m-hafnium(IV) oxide, C–vacancy defect pair (CO–VO), charge +1, spin 1/2, on the O site with 4 Hf at a mean 2.20 Å and the O site with 3 Hf at a mean 2.08 Å, about C1 symmetry, nucleus: O with 3 Hf at 2.05 to 2.12 Å, 4.4 Å from the atom with the most spin by r²SCAN on HSE06 geometries (remark: this charge is never the stable one; in a test radical the isotropic part was over 25% off the all-electron value) → isotropic hyperfine interaction with the oxygen-17 nucleus -11.4 MHz, electron–nuclear dipolar coupling constant T for ¹⁷O (A∥ = A_iso + 2T) -3.16 MHz
low quartz (silicon(IV) oxide), vanadium on the Si site, charge -1, spin 1, about C2 symmetry, nucleus: O with 1 Si at 1.58 Å and 1 V at 1.86 Å, 1.86 Å from the atom with the most spin, mean of 4 alike by r²SCAN on HSE06 geometries (remark: in a test radical the isotropic part was over 25% off the all-electron value) → isotropic hyperfine interaction with the oxygen-17 nucleus 1.31 MHz, electron–nuclear dipolar coupling constant T for ¹⁷O (A∥ = A_iso + 2T) 1.35 MHz
alpha-aluminum(III) oxide, C–vacancy defect pair (CAl–VAl), charge -1, spin 1/2, about C1 symmetry, nucleus: O with 4 Al at 1.86 to 2.05 Å, 2.32 Å from the atom with the most spin by DD-PBE0 on HSE06 geometries → isotropic hyperfine interaction with the oxygen-17 nucleus -28.8 MHz, electron–nuclear dipolar coupling constant T for ¹⁷O (A∥ = A_iso + 2T) -19.5 MHz, ¹⁷O quadrupole coupling constant 3.05 MHz, net unpaired spin inside the atomic Voronoi polyhedron 0.109 electrons
rutile (titanium(IV) oxide), Ga on the Ti site (GaTi), charge 0, spin 1/2, about C1 symmetry, nucleus: O with 3 Ti at 1.92 to 2.04 Å, 2.74 Å from the atom with the most spin, mean of 2 alike by r²SCAN on HSE06 geometries (remark: in a test radical the isotropic part was over 25% off the all-electron value) → isotropic hyperfine interaction with the oxygen-17 nucleus -4.66 MHz, electron–nuclear dipolar coupling constant T for ¹⁷O (A∥ = A_iso + 2T) -4.91 MHz
monoclinic gallium sesquioxide, Na on the Ga site (NaGa), charge -1, spin 1/2, on the Ga site with 6 O at a mean 2.00 Å, about C1 symmetry, nucleus: O with 2 Ga at 1.90 to 2.05 Å and 1 Na at 2.28 Å, with the most spin by HSE06 hybrid DFT → isotropic hyperfine interaction with the oxygen-17 nucleus -53.3 MHz, electron–nuclear dipolar coupling constant T for ¹⁷O (A∥ = A_iso + 2T) -130 MHz, ¹⁷O quadrupole coupling constant -14.4 MHz, η_EFG 0.55, net unpaired spin inside the atomic Voronoi polyhedron 0.885 electrons, N_s↑ − N_s↓ in the atom's PAW sphere 0.013 electrons